{"formula": "shorted capacitor of wurtzite Al0.67Sc0.33N (0001) on Pt(111) and under Ti(0001)", "case": "8 cation planes thick, ordered alloy with zigzag chains of the rarer cation, fcc Pt and hcp Ti strained to fit the film, single domain", "xc": "PBEsol with a finer k-mesh on r2SCAN+rVV10 geometries", "remark": "not checked against measurements; an electrode reconstructed; an interface reacted", "energy of the up-polarized state relative to the down-polarized state [J/m²]": 2.35}
{"formula": "amorphous GaZnO_x (Ga/Zn = 1/1)", "case": "Zn atom (bonded to 4 O; 3.97 Å from the defect) at an O vacancy (charge 0; the missing O was bonded to 1 Ga and 2 Zn; nearest metals Ga at 1.5 Å, Zn at 1.6 Å, Zn at 1.7 Å, Zn at 3.5 Å and Zn at 3.6 Å)", "xc": "HSE06 on r2SCAN geometries", "remark": "such values missed their lab check; a learned potential made the glass", "⁶⁷Zn C_Q [MHz]": -16.9}
{"formula": "attack of aqueous OH⁻, accompanied by N(CH3)4⁺, that breaks the Ge–Ge bond of the Ge cluster model GeH(GeH3)(OH)-GeH3", "case": "3 further explicit waters, etchant at 1 mol/L, its parts already together, associative path", "xc": "r2SCAN-D4/SMD//B3LYP-D4", "remark": "this method missed its lab check; the vibrations don't confirm a saddle", "ΔG‡ of TS2 (Ge–Ge scission, 25 °C) measured from the separated reactants [kJ mol⁻¹]": 67.3}
{"formula": "α-quartz GeO2", "case": "F–vacancy complex (F_O–v_O), in its lowest form at each charge", "xc": "DFT-HSE06", "remark": "not checked against measurements", "relaxation volume of the defect with charge -1, electron chemical potential at the VBM [Å³]": -17.6, "relaxation volume of the defect with charge -1, electron chemical potential at the CBM [Å³]": -26.6, "dE_f/dε_∥ ((001) biaxial strain, tension positive, charge state -1, EF = E_VBM) [meV/%]": 50, "rate of change of the formation energy with uniaxial-stress tensile strain along [100], q = -1, Fermi energy at the valence band edge, lowest value over orientations [meV/%]": 1, "upper limit over orientations of the formation energy vs. tensile strain slope, uniaxial stress along [100], charge -1, Fermi energy at the valence band edge [meV/%]": 30}
{"formula": "H interstitial in amorphous In-Ga-Sn-O (In:Ga:Sn = 4:1:1)", "case": "mean over sites", "xc": "DD-PBE0 + transition-state theory with r2SCAN prefactors", "remark": "a learned potential made the glass; not checked against measurements", "log10 k_hop(100 °C) in s⁻¹, minimum-Ea H⁺ transfer to a neighbouring O, defect charge +1": 3.2, "log10 k_hop(250 °C) in s⁻¹, minimum-Ea H⁺ transfer to a neighbouring O, defect charge +1": 6.0, "log10 k_hop(400 °C) in s⁻¹, minimum-Ea H⁺ transfer to a neighbouring O, defect charge +1": 7.6}
{"formula": "SiH3Cl adsorbed on the CH3-precovered Si-terminated NbSi2(10-12) surface (7.8 CH3/nm²)", "case": "1.53 nm² cell", "xc": "rev-vdW-DF2", "remark": "this method missed its lab check on clean surfaces; the surface itself rearranges; the layer rearranges into a higher form than its reference, and a lower one may exist; may include a further rebuilding of the surface", "adsorbate binding energy (negative = attractive) [eV]": -0.33}
{"formula": "gas-phase dissociative electron attachment e⁻ + IrCp(CO)(NCMe) → Ir(CO)(NCMe)⁻ (rearranged) + Cp", "case": "NCMe: acetonitrile", "xc": "r2SCAN-D4//ωB97X-D3(BJ)", "remark": "not checked against measurements", "thermochemical threshold at 0 K [eV]": 1.37}
{"formula": "hfac adsorbed on Al-terminated θ-CuAl2(001) precovered with 8.2 F per nm²", "case": "1.83 nm² cell, hfac: hexafluoroacetylacetonate", "xc": "rev-vdW-DF2", "remark": "the surface itself rearranges; the layer rearranges into a lower form than its reference; an adsorbed state may be short-lived; may include a further rebuilding of the surface", "minimum adsorbate–surface O–Al distance [Å]": 1.81, "minimum adsorbate–surface C–Al distance [Å]": 2.05, "longest intra-adsorbate O-C bond length [Å]": 1.53, "maximum C–C bond distance in the adsorbate [Å]": 1.53, "longest intra-adsorbate C-F bond length [Å]": 1.41}